DFT results

formula & symmetry & system & functional & remark & result \\
\hline
tetragonal PdZn3(100) slab & I4/mmm, tetragonal & 9.2 Å thick & WC & - & density of electronic states g(E) within roughly 0.2 eV on either side of the Fermi level 0.317 states/eV per atom \\
orthorhombic HfMg3Ni3Zr2 & Amm2, orthorhombic & - & SevenNet-0 (machine-learned potential) & doubtful: it relaxed to a cell whose proportions differ from the given one's by over 8% & formation enthalpy -0.22 eV/atom \\
tetragonal HfMgSc2 & P4/mmm, tetragonal & - & rev-vdW-DF2 & doubtful: it includes the strain energy of another functional's geometry & formation enthalpy -0.03 eV/atom \\
tetragonal CoIr2Mo(100) slab & I4/mmm, tetragonal & 3.8 Å thick & DFT (PBEsol) & - & WF 5.02 eV \\
cubic Fe4RhTa & F-43m, cubic & Ni_Fe defect, 1 out of 16 & DFT (PBEsol) & - & lattice constant a 6.616 Å; avg. dopant–NN distance (6 neighbors) 2.368 Å; atomic volume change ΔΩ/Ω0 -0.245 % \\
Y2Pt4Al3Ge & P-4m2 & neutral Al-on-Pt antisite (site 2 of 3), 30-atom cell, from the pure elements & rMS-RPBEl & doubtful: it includes the strain energy of another functional's geometry & formation enthalpy 1.46 eV \\
orthorhombic Fe4GaV3 & Pmmm, orthorhombic & - & PET-OMat-S (machine-learned potential) & - & compression modulus 187 GPa \\
MnPd3Pt2 & C2 & - & r2SCAN meta-GGA & not the ground state & total magnetic moment per atom 0.91 μ_B/atom \\